First-principles data

Crystal & Symmetry & System & Theory & Remark & Result \\
\hline
V2CrCo9 & P4/mmm, #123 & - & r2SCAN & doubtful: the reference from which the result counts may be unsound & E_f 0.09 eV per atom \\
CsRbCa2Sb2 & P4mm, #99 & - & vdW-DF3-opt1 & - & electron effective mass m* 0.22 m_0 \\
CaHfN2 & P4/nmm, #129 & - & HSE06 & - & photon energy at which the absorption coefficient reaches 10 μm⁻¹ 4.022 eV; spectral reflectance at 589 nm 17.29 %; refractive index at 589 nm 2.424; Im(ñ) at 589 nm 0.000; refractive index at 193 nm 2.086; Im(ñ) at 193 nm 1.226 \\
SnHg5Se3TeS2 & Cm, #8 & - & optB88-vdW & - & density of states within about 0.4 eV of the Fermi energy 0.238 states/eV per atom \\
C26H10F2N4S2 & P-1, #2 & - & LAK & - & electron effective mass m* 1.63 m_0 \\
ScAs3Se4Te2 & Cm & - & rev-vdW-DF2 & - & mass density 5.453 g cm⁻³; mean nearest-neighbour (NN) spacing 2.625 Å; unit cell dimension a 19.40 Å; b 3.877 Å; unit-cell parameter c 6.856 Å; β (conventional cell) 96.83 degrees \\
Y3MoS6 & R-3, #148 & - & SOGGA & not the ground state & theoretical E_gap 0.00 eV \\
W2TiMoS8 & P3m1, #156 & -0.8% (0001) biaxial strain & HSE06 & - & theoretical E_gap 0.00 eV \\